O as an interstitial at the interface of PtSi(110) on Si0.5Ge0.5(111) (0.63×10¹⁴ per cm²) was studied in DFT-r2SCAN (remark: another sort of site lies lower; the Fermi level reaches a band edge; an idealized interface; this method failed its lab check), where its ΔΦBn (doped − undoped) equals 0.00 eV.
Within DFT-HSE06, (001)-oriented TiSi contact on (111)-oriented silicon, with arsenic substituted for silicon at the interface (1.95 × 10¹⁴ atoms per square centimeter) (remark: an idealized interface; the same calculation in r2SCAN failed its lab check) is found to have a ΔΦBn (doped − undoped) of -0.12 eV.